Calculated properties

We ran optB88-vdW//rev-vdW-DF2 on the reaction of adsorbed Zn(C2H5)2F with adsorbed RuF4 to form adsorbed Ru(C2H5)F4 and Zn(C2H5)F on Ru(0001) (remark: this method puts whole depositions too far uphill) and found that its energy change of the surface reaction, each species adsorbed on its own is -0.42 eV.

We ran rev-vdW-DF2 on SiHI2* → SiI2* + H* on the Si-terminated Mo3Si(110) surface (remark: not checked against measurements) and found that its energy change of the surface reaction, each species adsorbed on its own is 0.18 eV.

We ran RPBE//r2SCAN+rVV10 on the etch step (*Si)2(*SiF)Si• + PF5(g) → (*Si)2(*SiF)SiF + PF4(g) (the dangling bond taking F from PF5) on Si(100) 2×1 with both atoms of every dimer bearing one F (1.18 nm² surface cell) (remark: not checked against measurements) and found that its energy change of reaction, separated reactants to products after desorption is -0.35 eV.

When the reaction MoO2Cl2 → MoO2Cl* + Cl* at a full inhibitor layer of 1,2,4-triazole (bound by triazole → C2H3N3*; 2.6 per nm²), less one molecule per cell, on Mo (110), bare (1.54 nm² supercell) is calculated with rev-vdW-DF2//r2SCAN+rVV10 (remark: not checked against measurements), the reaction energy from the separated reactants to the adsorbed products is -4.61 eV.

When the reaction [C5H15N2Si]* + Ru(tmm)(CO)3 → [C5H15N2Si]Ru(tmm)(CO)2* + CO (Ru(tmm)(CO)3 = tricarbonyl(trimethylenemethane)ruthenium) at a full inhibitor layer of tris(dimethylamino)(methyl)silane (bound by SiMe(NMe2)3 + H* → SiC5H15N2* + C2H7N; 1.4 per nm²), less one molecule per cell, on amorphous SiO2 surface with an OH density of 4.1 nm⁻² (1.45 nm² supercell) is calculated with rev-vdW-DF2//r2SCAN+rVV10 (remark: not checked against measurements; one patch of a glass that a learned potential made; the slab has a lower form), the reaction energy from the separated reactants to the adsorbed products is 0.90 eV and the ΔE_r for non-interacting reactants going to non-interacting products is 1.14 eV.

We ran RPBE//rev-vdW-DF2 on the reaction Si2H6* + Cl* → SiH3SiH2* + HCl* on Mo/Si-terminated tetragonal MoSi2(110) (remark: not checked against measurements; an adsorbate has partly split) and found that its energy change of the surface reaction, each species adsorbed on its own is 0.91 eV.

We ran rev-vdW-DF2 on the dissociation of adsorbed SiH2Cl2 into adsorbed SiHCl2 and H on Co/Si-terminated CoSi(100) with 20.5 preadsorbed Co atoms per nm² (surface cell area 1.17 nm²) (remark: not checked against measurements; it may split as it lands; an adsorbed state may be short-lived) and found that its energy change of the surface reaction, each species adsorbed on its own is -2.17 eV.

When the reaction Be (adatom) + Al (top layer) → Be (top layer) + Al (adatom) (an adatom's exchange into the top layer) on bare AlN(10-10) surface (1.23 nm² surface cell) is calculated with RPBE//r2SCAN+rVV10 (remark: not checked against measurements), the net energy change on reaction, ΔE is -0.78 eV.